Task: estimate the EAM (force field) result for WPd2 (space group Immm, no. 71) (remark: without LO-TO splitting).
Answer: top zone-centre optical mode 166 cm⁻¹

Q: What does DFT (r2SCAN) give for KAgSe (space group P4/nmm) (+3.6% shear strain between [001] and [110]) (remark: without LO-TO splitting)?
A: The top zone-centre optical mode is 147 cm⁻¹.

Task: estimate the hybrid DFT (HSE06) result for Sr2RuAgN (space group P4/mmm, no. 123) (remark: without LO-TO splitting).
Answer: top zone-centre optical mode 702 cm⁻¹

Q: What does DFT (r2SCAN) give for AlAgZn (space group P-6m2, no. 187) (on the lattice of MgAgZn) (remark: without LO-TO splitting)?
A: The top zone-centre optical mode is 176 cm⁻¹.

Task: estimate the r2SCAN+D3(BJ) result for AcAgOSe (space group P4/nmm, no. 129) (+1% biaxial strain in the (110) plane) (remark: without LO-TO splitting).
Answer: top zone-centre optical mode 428 cm⁻¹

Q: What does DFT-PBEsol give for CdBiS2Br (space group C2/m) (remark: without LO-TO splitting)?
A: The top zone-centre optical mode is 303 cm⁻¹.

Task: estimate the DFT-PBEsol result for Na2ZnSnSeTe3 (space group Cm, no. 8) (remark: without LO-TO splitting).
Answer: top zone-centre optical mode 214 cm⁻¹

Task: estimate the MACE-MPA-0 (machine-learned potential) result for MoSi3C4 (space group P3m1, no. 156) (remark: without LO-TO splitting).
Answer: top zone-centre optical mode 809 cm⁻¹